First-principles data

Compound	Case	Functional	Mean density of states in a window of roughly ±0.4 eV centred on EF [states/eV per atom]
Rh	Sc_Rh center, substituted fraction x = 1/27	r²SCAN	1.285